orthorhombic TiSi₂ (space group #70), Mn impurity, rich limits set by the pure elements or spontaneous vacancies, ignoring other compounds
functional: PBEsol on r2SCAN geometries
remark: not checked against measurements
equilibrium activation energy for diffusion by the interstitial mechanism, relative to its most stable site (Ti-rich limit): 2.09 eV
equilibrium activation energy for diffusion by the interstitial mechanism, relative to its most stable site (Si-rich limit): 3.91 eV

TaN (space group P-6m2), dissolved Al, rich limits set by the pure elements or spontaneous vacancies, ignoring other compounds
functional: PBEsol on r2SCAN geometries
remark: not checked against measurements
equilibrium activation energy for diffusion by the interstitial mechanism, relative to its most stable site (Ta-rich limit): 9.66 eV
equilibrium activation energy for diffusion by the interstitial mechanism, relative to its most stable site (N-rich limit): 12.33 eV

cubic TiN (space group #225), Mn impurity, rich limits set by the pure elements or spontaneous vacancies, ignoring other compounds
functional: optB86b-vdW on r2SCAN geometries
remark: not checked against measurements
equilibrium activation energy for diffusion by the interstitial mechanism, relative to its most stable site (Ti-rich limit): 4.77 eV
equilibrium activation energy for diffusion by the interstitial mechanism, relative to its most stable site (N-rich limit): 7.28 eV

tetragonal IrO₂ (space group #136), Al impurity, rich limits set by the pure elements or spontaneous vacancies, ignoring other compounds
functional: optB86b-vdW on r2SCAN geometries
remark: not checked against measurements
equilibrium activation energy for diffusion by the interstitial mechanism, relative to its most stable site (Ir-rich limit): 5.20 eV
equilibrium activation energy for diffusion by the interstitial mechanism, relative to its most stable site (O-rich limit): 8.04 eV

MoSi2 (space group I4/mmm), dissolved Al, rich limits set by the pure elements or spontaneous vacancies, ignoring other compounds
functional: r2SCAN meta-GGA
remark: not checked against measurements; may not be converged with the cell's size; this route is in doubt
equilibrium activation energy for diffusion by the interstitial mechanism, relative to its most stable site (Mo-rich limit): 6.72 eV
equilibrium activation energy for diffusion by the interstitial mechanism, relative to its most stable site (Si-rich limit): 6.02 eV

TiC (space group Fm-3m), dissolved Ni, rich limits set by the pure elements or spontaneous vacancies, ignoring other compounds
functional: RPBE on r2SCAN geometries
remark: not checked against measurements
equilibrium activation energy for diffusion by the interstitial mechanism, relative to its most stable site (Ti-rich limit): 3.49 eV
equilibrium activation energy for diffusion by the interstitial mechanism, relative to its most stable site (C-rich limit): 3.47 eV

hexagonal Ti₅Si₃ (space group #193), Au impurity, rich limits set by the pure elements or spontaneous vacancies, ignoring other compounds
functional: r2SCAN meta-GGA
remark: not checked against measurements
equilibrium activation energy for diffusion by the interstitial mechanism, relative to its most stable site (Ti-rich limit): 2.43 eV
equilibrium activation energy for diffusion by the interstitial mechanism, relative to its most stable site (Si-rich limit): 1.70 eV

trigonal Ta₂C (space group #164), Co impurity, rich limits set by the pure elements or spontaneous vacancies, ignoring other compounds
functional: r2SCAN meta-GGA
remark: not checked against measurements
equilibrium activation energy for diffusion by the interstitial mechanism, relative to its most stable site (Ta-rich limit): 3.74 eV
equilibrium activation energy for diffusion by the interstitial mechanism, relative to its most stable site (C-rich limit): 4.84 eV

orthorhombic MoN (space group #62), Al impurity, rich limits set by the pure elements or spontaneous vacancies, ignoring other compounds
functional: PBEsol on r2SCAN geometries
remark: not checked against measurements; the perfect host can distort, which makes this less sure; this route is in doubt
equilibrium activation energy for diffusion by the interstitial mechanism, relative to its most stable site (Mo-rich limit): 9.25 eV
equilibrium activation energy for diffusion by the interstitial mechanism, relative to its most stable site (N-rich limit): 10.32 eV

hexagonal WC (space group #187), Mo impurity, rich limits set by the pure elements or spontaneous vacancies, ignoring other compounds
functional: RPBE on r2SCAN geometries
remark: not checked against measurements
equilibrium activation energy for diffusion by the interstitial mechanism, relative to its most stable site (W-rich limit): 12.88 eV
equilibrium activation energy for diffusion by the interstitial mechanism, relative to its most stable site (C-rich limit): 13.29 eV

hexagonal Zr (space group #194), Si impurity
functional: PBEsol on r2SCAN geometries
remark: the same calculation in r2SCAN missed its lab check
equilibrium interstitial diffusion activation energy Q, measured from its lowest-energy site: 1.86 eV

orthorhombic NiSi (space group #62), Al impurity, rich limits set by the pure elements or spontaneous vacancies, ignoring other compounds
functional: PBEsol on r2SCAN geometries
remark: not checked against measurements
equilibrium activation energy for diffusion by the interstitial mechanism, relative to its most stable site (Ni-rich limit): 4.92 eV
equilibrium activation energy for diffusion by the interstitial mechanism, relative to its most stable site (Si-rich limit): 3.74 eV